Relaxed structures from a DFT study of C on Si's site at the Si core of the Frank partial of vacancy type in SiC (P63mc)

They can include metastable forms and reference structures, such as a clean host or a free molecule. Learned potentials proposed many of the starting structures, and made any amorphous part.

The defect in the dipole's cell (C361Si359, charge -1, net moment 1 μB), relaxed in r2SCAN:
720
Lattice="15.9459 -19.0004 0.0069 16.0182 19.0004 0.1043 0 0 12.3107" pbc="T T T"
Si 19.476 -8.432 0.046
C 14.199 -6.487 0.048
C 19.488 -6.545 0.066
Si 15.986 -5.928 0.064
Si 21.245 -5.861 0.071
C 16.037 -4.058 0.097
C 21.281 -4 0.077
C 10.71 -3.707 0.064
Si 17.804 -3.435 0.1
Si 12.551 -3.335 0.098
C 17.88 -1.565 0.133
Si 16.14 -0.934 0.147
Si 21.394 -0.917 0.119
C 8.988 2.864 0.118
C 19.496 3.416 0.139
Si 21.257 3.975 0.129
Si 16.035 4.056 0.142
C 10.688 5.606 0.113
Si 7.117 5.746 0.066
C 21.279 5.843 0.1
C 16.01 5.931 0.116
Si 12.458 6.378 0.115
Si 17.773 6.569 0.108
C 7.127 7.654 0.064
C 12.466 8.257 0.095
C 17.766 8.463 0.088
Si 10.658 8.686 0.086
Si 15.99 9.08 0.088
C 10.658 10.567 0.064
C 12.693 -1.51 0.178
Si 10.982 -0.87 0.23
C 16.125 0.93 0.174
C 21.279 0.908 0.239
Si 19.549 1.541 0.185
Si 14.391 1.551 0.195
C 14.294 3.411 0.155
Si 10.734 3.746 0.15
C 11.043 0.918 0.288
Si 9.223 1.023 0.395
Si 6.352 0.23 1.224
C 4.489 -0.358 1.349
C 7.997 -3.317 1.406
C 2.62 -2.901 1.448
Si 4.45 -2.306 1.42
Si 0.782 0.323 1.434
C 25.277 0.457 1.435
C 16.782 -16.753 1.476
C 18.618 -14.2 1.522
C 13.235 -14.036 1.508
Si 15.031 -13.487 1.517
Si 20.406 -13.518 1.548
C 15.043 -11.568 1.544
C 9.731 -11.101 1.522
Si 13.286 -10.822 1.538
C 7.943 -8.389 1.503
Si 11.514 -8.147 1.539
C 6.162 -5.675 1.478
Si 7.968 -5.225 1.463
Si 27.187 0.531 1.521
C 6.348 2.285 1.479
Si 2.662 2.877 1.472
C 20.403 -11.587 1.573
Si 18.609 -10.995 1.561
C 18.6 -9.095 1.579
C 13.267 -8.929 1.555
C 23.924 -8.746 1.601
Si 16.832 -8.455 1.575
Si 22.118 -8.304 1.596
C 16.849 -6.566 1.599
C 22.117 -6.439 1.609
C 11.521 -6.264 1.556
Si 18.616 -5.935 1.608
Si 13.341 -5.831 1.589
Si 23.863 -5.71 1.604
C 18.66 -4.063 1.63
C 13.401 -3.982 1.633
C 23.837 -3.897 1.609
Si 15.188 -3.416 1.641
Si 20.416 -3.402 1.628
Si 9.817 -3.011 1.607
Si 25.468 -2.963 1.552
C 29.058 -2.93 1.551
Si 24.229 -1.087 1.57
C 30.889 -0.305 1.552
C 27.371 2.521 1.578
Si 29.187 3.026 1.586
Si 8.038 3.307 1.631
Si 23.885 3.776 1.581
C 8.029 5.218 1.617
C 23.937 5.634 1.594
C 18.642 5.93 1.649
Si 25.755 5.996 1.609
Si 9.777 6.099 1.644
Si 20.419 6.501 1.637
C 9.797 7.983 1.627
Si 7.982 8.376 1.605
C 15.119 8.428 1.631
C 20.417 8.387 1.62
Si 23.994 8.718 1.612
Si 13.324 8.951 1.629
Si 18.655 9.075 1.623
C 13.308 10.854 1.608
C 18.638 10.976 1.606
Si 11.499 11.321 1.592
Si 22.2 11.413 1.603
Si 16.853 11.635 1.605
C 11.471 13.251 1.569
C 16.833 13.558 1.587
Si 13.197 14.102 1.577
Si 18.631 14.174 1.579
Si 14.943 16.758 1.551
C 15.281 -1.553 1.685
C 20.509 -1.545 1.656
Si 13.554 -0.915 1.715
Si 18.746 -0.937 1.671
C 13.568 0.927 1.745
C 18.693 0.926 1.716
Si 16.961 1.561 1.709
C 11.679 3.322 1.701
C 16.897 3.439 1.683
C 22.097 3.351 1.671
Si 13.411 3.991 1.689
Si 18.647 4.051 1.674
C 13.371 5.843 1.658
Si 15.125 6.539 1.652
C 9.95 -1.179 1.799
Si 11.829 1.507 1.8
Si 22.181 1.495 1.818
C 8.764 -0.069 2.043
C 7.28 -0.56 2.609
Si 7.177 -2.511 2.9
Si 3.561 0.304 2.921
Si 24.468 1.267 2.93
C 14.043 -16.69 3.016
Si 15.871 -16.098 3.021
Si 8.846 -7.851 3.042
C 8.832 -5.95 3.02
Si 5.308 -4.949 3.009
C 5.34 -3.003 2.97
C 1.714 -0.325 2.961
C 3.585 2.237 3.002
Si 5.402 2.907 3.027
C 15.915 -14.171 3.051
Si 17.712 -13.556 3.064
Si 12.382 -13.297 3.051
C 17.719 -11.636 3.094
C 12.386 -11.381 3.073
Si 15.943 -10.968 3.088
Si 21.265 -10.885 3.121
Si 10.636 -10.571 3.063
C 15.937 -9.072 3.108
C 21.252 -8.998 3.129
C 10.6 -8.677 3.072
Si 14.179 -8.365 3.101
Si 19.474 -8.434 3.125
Si 24.796 -8.036 3.142
C 14.199 -6.486 3.125
C 19.482 -6.547 3.146
C 24.796 -6.168 3.141
Si 15.986 -5.928 3.141
Si 21.237 -5.864 3.15
Si 10.661 -5.572 3.094
Si 26.51 -5.249 3.131
C 10.71 -3.707 3.142
Si 22.992 -3.31 3.143
C 26.48 -3.325 3.107
Si 28.141 -2.323 3.105
C 23.153 -1.419 3.126
C 28.065 -0.267 3.074
Si 29.955 0.356 3.093
C 24.706 3.094 3.11
Si 26.544 3.321 3.124
C 5.383 4.871 3.08
C 26.605 5.248 3.146
Si 7.118 5.746 3.143
Si 23.078 6.318 3.144
C 7.128 7.654 3.142
C 23.077 8.198 3.149
C 10.662 10.574 3.141
C 21.301 10.845 3.144
C 15.967 10.986 3.147
Si 14.166 11.562 3.143
Si 19.535 11.585 3.142
C 14.131 13.503 3.124
C 19.522 13.507 3.122
Si 15.914 14.192 3.12
C 15.881 16.119 3.098
Si 17.712 16.751 3.087
C 16.037 -4.058 3.174
C 21.255 -4.001 3.167
Si 17.804 -3.436 3.176
Si 12.552 -3.335 3.176
C 17.881 -1.565 3.208
Si 16.141 -0.934 3.224
Si 21.358 -0.907 3.209
C 8.989 2.864 3.196
C 14.294 3.411 3.232
C 19.492 3.42 3.216
Si 10.734 3.747 3.228
Si 21.255 3.978 3.207
Si 16.035 4.057 3.219
C 10.689 5.606 3.191
C 21.278 5.845 3.177
C 16.01 5.932 3.194
Si 12.458 6.379 3.192
Si 17.773 6.57 3.185
C 12.467 8.258 3.172
C 17.766 8.464 3.165
Si 10.66 8.69 3.162
Si 21.321 8.95 3.155
Si 15.989 9.082 3.166
C 12.694 -1.51 3.256
Si 10.982 -0.87 3.308
C 16.124 0.931 3.251
C 21.256 0.916 3.319
Si 19.535 1.547 3.263
Si 14.391 1.551 3.273
C 11.043 0.918 3.365
Si 9.223 1.023 3.473
Si 6.352 0.23 4.301
C 4.488 -0.358 4.426
Si 7.968 -5.225 4.54
C 7.997 -3.317 4.484
C 2.614 -2.901 4.526
Si 4.448 -2.306 4.498
Si 0.783 0.324 4.512
C 25.273 0.464 4.51
C 16.782 -16.752 4.553
C 18.618 -14.2 4.6
C 13.236 -14.035 4.585
Si 15.032 -13.487 4.595
Si 20.406 -13.518 4.626
C 15.044 -11.568 4.622
C 9.732 -11.099 4.6
Si 18.608 -10.996 4.64
Si 13.286 -10.821 4.616
C 13.267 -8.928 4.633
C 7.943 -8.389 4.581
Si 11.514 -8.147 4.617
C 11.521 -6.264 4.634
C 6.162 -5.675 4.555
Si 24.223 -1.083 4.641
C 30.892 -0.304 4.631
Si 27.184 0.53 4.6
C 6.348 2.285 4.557
Si 2.662 2.877 4.55
Si 14.955 16.759 4.642
C 20.402 -11.589 4.652
C 18.599 -9.096 4.658
C 23.924 -8.747 4.679
Si 16.831 -8.456 4.654
Si 22.118 -8.305 4.673
C 16.846 -6.567 4.678
C 22.117 -6.439 4.685
Si 18.612 -5.936 4.687
Si 13.342 -5.831 4.667
Si 23.864 -5.707 4.68
C 18.649 -4.065 4.712
C 13.403 -3.982 4.711
C 23.843 -3.889 4.679
Si 15.19 -3.417 4.72
Si 20.399 -3.403 4.711
Si 9.817 -3.011 4.684
Si 25.486 -2.96 4.675
C 29.093 -2.927 4.656
C 20.491 -1.546 4.743
C 27.371 2.522 4.655
Si 29.187 3.026 4.664
Si 8.038 3.307 4.708
C 22.096 3.354 4.748
Si 23.882 3.788 4.666
C 8.029 5.218 4.695
C 23.936 5.641 4.676
C 13.371 5.844 4.736
C 18.642 5.931 4.727
Si 25.755 5.999 4.688
Si 9.778 6.101 4.722
Si 15.126 6.539 4.73
Si 20.42 6.501 4.716
C 9.798 7.986 4.705
Si 7.982 8.376 4.683
C 15.12 8.427 4.709
C 20.417 8.388 4.698
Si 23.994 8.717 4.69
Si 13.327 8.949 4.707
Si 18.654 9.075 4.701
C 13.313 10.85 4.687
C 18.636 10.977 4.684
Si 11.504 11.312 4.681
Si 22.2 11.413 4.681
Si 16.851 11.636 4.683
C 11.484 13.228 4.671
C 16.829 13.559 4.665
Si 13.204 14.1 4.665
Si 18.629 14.174 4.657
C 15.284 -1.553 4.764
Si 13.556 -0.915 4.793
Si 18.736 -0.935 4.754
C 13.568 0.927 4.823
C 18.685 0.927 4.795
Si 16.957 1.562 4.789
C 11.68 3.322 4.778
C 16.895 3.44 4.761
Si 13.411 3.991 4.767
Si 18.645 4.052 4.753
C 9.95 -1.179 4.876
Si 11.83 1.507 4.878
Si 22.178 1.496 4.887
C 8.764 -0.069 5.121
C 7.281 -0.56 5.687
C 5.34 -3.003 6.047
Si 7.177 -2.511 5.977
C 1.714 -0.325 6.04
Si 3.561 0.304 5.999
Si 24.467 1.264 6.015
C 14.043 -16.69 6.094
Si 15.871 -16.098 6.098
C 15.915 -14.171 6.129
Si 17.713 -13.556 6.142
Si 12.382 -13.297 6.129
Si 10.636 -10.571 6.142
Si 8.846 -7.851 6.12
C 8.832 -5.95 6.097
Si 5.308 -4.949 6.086
C 3.585 2.237 6.08
Si 5.402 2.907 6.105
C 17.719 -11.636 6.172
C 12.386 -11.381 6.151
Si 15.943 -10.968 6.166
Si 21.265 -10.885 6.199
C 15.937 -9.072 6.186
C 21.252 -8.998 6.206
C 10.6 -8.677 6.15
Si 14.179 -8.365 6.179
Si 19.474 -8.434 6.203
Si 24.796 -8.036 6.219
C 14.199 -6.486 6.204
C 19.482 -6.547 6.223
C 24.797 -6.169 6.218
Si 15.986 -5.928 6.221
Si 21.237 -5.864 6.226
Si 10.661 -5.572 6.172
Si 26.51 -5.249 6.224
C 21.255 -4.001 6.243
C 10.71 -3.707 6.22
Si 22.992 -3.311 6.216
C 26.481 -3.325 6.238
Si 28.142 -2.322 6.2
C 23.153 -1.419 6.202
C 28.069 -0.268 6.153
Si 29.956 0.356 6.17
C 24.707 3.093 6.189
Si 26.545 3.32 6.202
C 5.383 4.871 6.158
C 26.605 5.248 6.223
Si 7.118 5.746 6.221
Si 23.079 6.317 6.226
C 7.128 7.654 6.22
C 23.077 8.198 6.228
C 17.766 8.464 6.244
Si 10.66 8.69 6.243
Si 21.322 8.95 6.234
Si 15.989 9.082 6.244
C 10.662 10.574 6.226
C 21.301 10.845 6.222
C 15.967 10.986 6.226
Si 14.166 11.562 6.224
Si 19.535 11.585 6.219
C 14.131 13.503 6.211
C 19.522 13.507 6.199
Si 15.914 14.192 6.203
C 15.881 16.119 6.188
Si 17.713 16.751 6.171
C 16.037 -4.058 6.255
Si 17.805 -3.436 6.259
Si 12.552 -3.335 6.254
C 17.881 -1.565 6.294
C 12.694 -1.51 6.334
Si 16.141 -0.934 6.305
Si 21.358 -0.907 6.286
C 16.124 0.931 6.331
Si 19.535 1.546 6.34
C 8.989 2.864 6.273
C 14.294 3.411 6.31
C 19.493 3.42 6.294
Si 10.734 3.747 6.305
Si 21.256 3.976 6.286
Si 16.035 4.057 6.298
C 10.689 5.606 6.269
C 21.279 5.844 6.257
C 16.01 5.932 6.272
Si 12.458 6.379 6.27
Si 17.773 6.57 6.264
C 12.467 8.258 6.25
Si 10.982 -0.87 6.385
C 11.043 0.918 6.443
C 21.255 0.915 6.392
Si 14.391 1.551 6.352
Si 9.223 1.023 6.55
Si 6.352 0.23 7.379
C 4.489 -0.358 7.504
C 16.782 -16.753 7.631
C 6.162 -5.675 7.633
Si 7.968 -5.225 7.618
C 7.997 -3.317 7.561
C 2.62 -2.901 7.604
Si 4.45 -2.306 7.575
Si 0.783 0.323 7.59
C 25.288 0.454 7.581
C 6.348 2.285 7.635
Si 2.662 2.877 7.628
C 18.618 -14.2 7.677
C 13.236 -14.035 7.663
Si 15.031 -13.487 7.673
Si 20.406 -13.518 7.704
C 15.043 -11.568 7.7
C 20.403 -11.587 7.73
C 9.731 -11.101 7.677
Si 18.609 -10.995 7.718
Si 13.286 -10.822 7.694
C 18.6 -9.095 7.736
C 13.267 -8.929 7.711
Si 16.832 -8.455 7.732
C 7.943 -8.389 7.658
Si 22.118 -8.305 7.75
Si 11.514 -8.147 7.695
C 11.521 -6.264 7.712
Si 13.341 -5.831 7.745
C 23.837 -3.898 7.749
Si 24.229 -1.087 7.712
C 30.89 -0.305 7.71
Si 27.191 0.529 7.678
C 27.372 2.521 7.733
Si 29.187 3.026 7.741
Si 23.886 3.774 7.749
C 16.834 13.558 7.743
Si 18.632 14.174 7.734
Si 14.944 16.758 7.732
C 23.924 -8.746 7.757
C 16.849 -6.566 7.757
C 22.117 -6.439 7.762
Si 18.616 -5.935 7.766
Si 23.863 -5.711 7.755
C 18.66 -4.063 7.794
C 13.401 -3.982 7.789
Si 15.188 -3.416 7.798
Si 20.416 -3.402 7.795
Si 9.817 -3.011 7.761
Si 25.468 -2.962 7.797
C 29.06 -2.929 7.76
C 15.281 -1.553 7.842
C 20.511 -1.545 7.831
Si 18.747 -0.936 7.837
Si 8.038 3.307 7.786
C 22.099 3.347 7.827
C 16.897 3.439 7.839
Si 13.411 3.991 7.845
Si 18.647 4.05 7.831
C 8.029 5.218 7.772
C 23.937 5.632 7.758
C 13.371 5.843 7.813
C 18.642 5.929 7.806
Si 25.755 5.996 7.766
Si 9.777 6.099 7.799
Si 15.125 6.539 7.808
Si 20.42 6.5 7.794
C 9.797 7.983 7.782
Si 7.982 8.376 7.761
C 15.119 8.428 7.787
C 20.417 8.387 7.776
Si 23.994 8.718 7.768
Si 13.324 8.95 7.785
Si 18.655 9.075 7.778
C 13.309 10.854 7.766
C 18.638 10.976 7.762
Si 11.499 11.321 7.77
Si 22.2 11.413 7.758
Si 16.853 11.635 7.761
C 11.472 13.252 7.773
Si 13.198 14.102 7.752
Si 13.554 -0.915 7.871
C 13.568 0.927 7.902
C 18.692 0.926 7.875
Si 16.961 1.56 7.868
C 11.679 3.322 7.856
C 9.95 -1.179 7.954
Si 11.829 1.507 7.956
Si 22.189 1.488 7.954
C 8.764 -0.069 8.198
C 7.281 -0.56 8.764
C 5.342 -3.003 9.125
Si 7.177 -2.51 9.055
C 1.715 -0.324 9.117
Si 3.562 0.305 9.077
Si 24.481 1.218 9.098
C 14.044 -16.69 9.171
Si 15.871 -16.098 9.176
C 15.915 -14.171 9.207
Si 17.712 -13.555 9.22
Si 12.381 -13.3 9.206
C 17.718 -11.636 9.25
C 12.384 -11.384 9.229
Si 15.943 -10.968 9.244
Si 10.636 -10.572 9.219
C 10.6 -8.678 9.228
Si 8.846 -7.851 9.197
C 8.832 -5.95 9.175
Si 10.661 -5.572 9.25
Si 5.309 -4.948 9.164
C 28.073 -0.261 9.235
Si 29.957 0.356 9.249
C 3.585 2.237 9.158
Si 5.403 2.907 9.183
C 5.383 4.871 9.235
Si 17.718 16.751 9.246
Si 21.266 -10.882 9.278
C 15.937 -9.072 9.264
C 21.256 -8.991 9.287
Si 14.179 -8.365 9.257
Si 19.476 -8.432 9.281
Si 24.795 -8.037 9.3
C 14.199 -6.487 9.281
C 19.488 -6.545 9.303
C 24.793 -6.17 9.296
Si 15.986 -5.928 9.298
Si 21.245 -5.862 9.305
Si 26.483 -5.225 9.33
C 16.037 -4.058 9.331
C 21.28 -4.001 9.332
C 10.71 -3.707 9.297
Si 17.804 -3.435 9.336
Si 12.551 -3.335 9.331
Si 23.025 -3.318 9.296
Si 28.091 -2.313 9.314
C 23.206 -1.444 9.3
C 24.708 3.061 9.276
Si 26.544 3.313 9.28
C 26.603 5.242 9.301
C 10.688 5.606 9.346
Si 7.117 5.746 9.298
C 21.279 5.842 9.334
C 16.01 5.931 9.349
Si 23.079 6.317 9.302
Si 12.458 6.378 9.348
Si 17.773 6.569 9.341
C 7.127 7.654 9.297
C 23.077 8.198 9.305
C 12.466 8.257 9.328
C 17.766 8.463 9.321
Si 10.658 8.686 9.319
Si 21.322 8.95 9.311
Si 15.99 9.08 9.322
C 10.659 10.567 9.302
C 21.302 10.844 9.299
C 15.969 10.984 9.303
Si 14.169 11.56 9.301
Si 19.536 11.585 9.297
C 14.139 13.5 9.286
C 19.524 13.507 9.277
Si 15.919 14.191 9.279
C 15.892 16.118 9.262
C 17.881 -1.565 9.369
C 12.693 -1.51 9.412
Si 16.141 -0.934 9.382
Si 21.395 -0.918 9.377
C 16.125 0.93 9.409
Si 19.549 1.541 9.418
Si 14.391 1.55 9.43
C 8.988 2.863 9.351
C 14.294 3.411 9.388
C 19.497 3.415 9.372
Si 10.734 3.746 9.383
Si 21.258 3.973 9.363
Si 16.035 4.056 9.375
C 26.328 -3.283 9.472
Si 10.982 -0.87 9.463
C 11.043 0.918 9.521
C 21.278 0.907 9.472
Si 9.223 1.023 9.628
Si 6.352 0.23 10.456
C 7.997 -3.317 10.639
C 4.49 -0.357 10.581
C 16.783 -16.752 10.709
C 13.234 -14.037 10.741
C 7.944 -8.389 10.736
C 6.162 -5.675 10.711
Si 7.968 -5.225 10.696
C 2.621 -2.901 10.682
Si 4.451 -2.306 10.653
Si 0.784 0.324 10.668
C 25.312 0.35 10.666
C 6.348 2.285 10.712
Si 2.662 2.877 10.706
C 18.618 -14.2 10.755
Si 15.031 -13.488 10.75
Si 20.406 -13.518 10.781
C 15.043 -11.568 10.777
C 20.402 -11.587 10.807
C 9.731 -11.102 10.755
Si 18.608 -10.995 10.795
Si 13.285 -10.823 10.771
C 18.6 -9.095 10.813
C 13.266 -8.929 10.788
C 23.925 -8.748 10.835
Si 16.832 -8.455 10.809
Si 22.127 -8.292 10.828
Si 11.513 -8.148 10.773
C 16.849 -6.566 10.833
C 22.137 -6.413 10.841
C 11.52 -6.264 10.789
Si 18.616 -5.934 10.842
Si 13.341 -5.831 10.822
Si 23.896 -5.673 10.835
C 23.989 -3.815 10.832
Si 9.817 -3.011 10.839
C 25.408 -2.98 10.828
C 29.093 -2.929 10.811
Si 24.356 -1.283 10.794
C 30.893 -0.304 10.787
Si 27.199 0.527 10.756
C 27.37 2.518 10.811
Si 29.187 3.025 10.819
Si 23.886 3.776 10.821
C 23.937 5.634 10.831
Si 25.755 5.995 10.843
Si 7.982 8.375 10.838
Si 23.994 8.718 10.845
C 13.314 10.846 10.842
C 18.638 10.976 10.839
Si 11.505 11.308 10.837
Si 22.2 11.413 10.836
Si 16.854 11.635 10.838
C 11.487 13.218 10.826
C 16.836 13.557 10.82
Si 13.204 14.096 10.82
Si 18.633 14.174 10.812
Si 14.956 16.758 10.797
C 18.657 -4.063 10.867
C 13.401 -3.982 10.866
Si 15.187 -3.416 10.875
Si 20.412 -3.403 10.867
C 15.281 -1.553 10.919
C 20.505 -1.548 10.899
Si 13.554 -0.915 10.948
Si 18.746 -0.936 10.909
Si 16.964 1.56 10.944
Si 8.037 3.307 10.864
C 11.679 3.322 10.934
C 22.099 3.348 10.905
C 16.898 3.438 10.916
Si 13.411 3.991 10.922
Si 18.649 4.049 10.908
C 8.029 5.218 10.85
C 13.371 5.843 10.891
C 18.642 5.928 10.882
Si 9.777 6.098 10.877
Si 15.126 6.538 10.885
Si 20.42 6.5 10.87
C 9.796 7.982 10.86
C 15.121 8.425 10.864
C 20.417 8.387 10.853
Si 13.327 8.946 10.862
Si 18.655 9.075 10.856
C 9.95 -1.179 11.032
C 13.568 0.927 10.979
C 18.697 0.925 10.951
Si 11.829 1.507 11.034
Si 22.199 1.491 11.039
C 8.764 -0.069 11.276
C 7.281 -0.56 11.842
Si 7.177 -2.51 12.133
Si 24.482 1.217 12.139
C 14.043 -16.69 12.249
Si 5.309 -4.948 12.242
C 26.327 -3.28 12.18
C 5.342 -3.003 12.203
C 1.715 -0.325 12.195
Si 3.562 0.305 12.155
C 3.585 2.237 12.235
Si 15.871 -16.098 12.253
C 15.915 -14.171 12.284
Si 17.712 -13.555 12.297
Si 12.381 -13.3 12.284
C 17.718 -11.636 12.327
C 12.384 -11.383 12.306
Si 15.943 -10.968 12.321
Si 10.636 -10.572 12.297
C 15.937 -9.072 12.341
C 10.6 -8.678 12.305
Si 14.179 -8.365 12.334
Si 8.846 -7.851 12.275
C 8.832 -5.95 12.253
Si 10.661 -5.572 12.327
Si 26.483 -5.225 12.335
Si 28.089 -2.313 12.301
C 23.207 -1.439 12.338
C 28.069 -0.261 12.304
Si 29.956 0.356 12.326
Si 5.402 2.907 12.26
C 24.709 3.062 12.333
C 5.383 4.871 12.313
C 15.891 16.118 12.335
Si 17.717 16.751 12.323
Si 21.266 -10.882 12.353
C 21.256 -8.991 12.359
Si 24.795 -8.037 12.373
C 24.793 -6.169 12.372
Si 23.027 -3.315 12.371
Si 26.543 3.314 12.356
C 26.603 5.243 12.379
Si 23.078 6.318 12.377
C 23.077 8.198 12.382
Si 21.322 8.95 12.388
C 21.302 10.844 12.377
C 15.969 10.984 12.38
Si 14.169 11.56 12.376
Si 19.535 11.585 12.375
C 14.139 13.5 12.359
C 19.524 13.507 12.355
Si 15.919 14.191 12.355
